Calculations on ZnAuY2 (Pm) with r²SCAN yield an absorptive part of the interband relative permittivity at 0.5 eV of 70, an absorptive part of the interband relative permittivity at 0.75 eV of 43, an absorptive part of the interband relative permittivity at 1 eV of 40, an absorptive part of the interband relative permittivity at 1.25 eV of 30, an absorptive part of the interband relative permittivity at 1.5 eV of 25 and an absorptive part of the interband relative permittivity at 2 eV of 14. With r²SCAN, we obtain for Sn7In2 (P-31m) a L* of 94, a redness (a*) of -1, a b* of 0.00 and a chroma in the CIE L*a*b* colour space of 1.